{"formula": "Co3ZnGa2", "sg": "P4/mmm", "case": "(001) surface, ending in half a plane of Zn over Co", "xc": "r2SCAN meta-GGA", "work function φ [eV]": 3.96}
{"formula": "Sr2Pt3AuGa4", "sg": "P-4m2", "case": "(001) surface, ending in half a plane of Sr over Ga", "xc": "r2SCAN meta-GGA", "work function φ [eV]": 2.16}
{"formula": "Ca2Ni12P7", "sg": "P-6, #174", "case": "(11-20) surface plane, Ca (out of Ca2P) termination above NiP and P", "xc": "r2SCAN meta-GGA", "work function φ [eV]": 3.38}
{"formula": "Ca5Ag4Zn", "sg": "P4/mmm, #123", "case": "(001) surface plane, Ag termination above Ca, Ag, Ca, Ag, Ca and Ag", "xc": "r2SCAN meta-GGA", "work function φ [eV]": 3.85}
{"formula": "alpha-ZnP2", "sg": "P43212", "case": "(101) surface, ending in ZnP over P", "xc": "r2SCAN meta-GGA", "work function φ [eV]": 5.19}
{"formula": "BaAgP", "sg": "P63/mmc, #194", "case": "(0001) surface plane, half a layer of Ba termination above AgP", "xc": "r²SCAN+rVV10", "remark": "The ionisation energy lies outside the usual range, so it may be wrong", "work function φ [eV]": 1.59}
{"formula": "HfPdSb", "sg": "Pnma, #62", "case": "(100) surface plane, Hf termination above Pd", "xc": "r2SCAN meta-GGA", "work function φ [eV]": 3.47}
{"formula": "Pt3In7", "sg": "Im-3m, #229", "case": "(100) surface plane, PtIn4 termination above 2 In", "xc": "r2SCAN meta-GGA", "work function φ [eV]": 4.36}
{"formula": "Sb16Te3", "sg": "R-3m, #166", "case": "(10-14) surface plane, Te termination above Sb", "xc": "r²SCAN+rVV10", "work function φ [eV]": 4.35}
{"formula": "Sr2Pt3AuSi4", "sg": "P-4m2, #115", "case": "(100) surface plane, SrPtAuSi2 termination above SrPt2Si2", "xc": "r2SCAN meta-GGA", "work function φ [eV]": 3.91}
{"formula": "RhSn4", "sg": "P3121, #152", "case": "(10-11) surface plane, half a layer of Sn termination above 2 Sn", "xc": "r2SCAN meta-GGA", "work function φ [eV]": 4.21}
{"formula": "Ti2MnGa", "sg": "P4/mmm, #123", "case": "(100) surface plane, MnGa termination above 2 Ti", "xc": "r2SCAN meta-GGA", "work function φ [eV]": 3.90}
{"formula": "ZrNi4Ag", "sg": "F-43m, #216", "case": "(110) surface plane, half a layer of Ni termination above ZrNi2Ag", "xc": "r2SCAN meta-GGA", "work function φ [eV]": 4.25}
{"formula": "LiSr2Si3", "sg": "Fddd", "case": "(001) surface, ending in half a plane of Sr over LiSi3", "xc": "r2SCAN meta-GGA", "work function φ [eV]": 2.01}
{"formula": "Zr2S", "sg": "Pnnm, #58", "case": "(010) surface plane, S (out of ZrS) termination above half a layer of Zr, Zr (out of ZrS), S, Zr, Zr2S, Zr, Zr, Zr2S, Zr, S, ZrS, 2 Zr, ZrS and S", "xc": "r2SCAN meta-GGA", "work function φ [eV]": 3.53}
{"formula": "Cu2MnIn", "sg": "Fm-3m", "case": "(111) surface, ending in Cu over In", "xc": "r2SCAN meta-GGA", "work function φ [eV]": 4.08}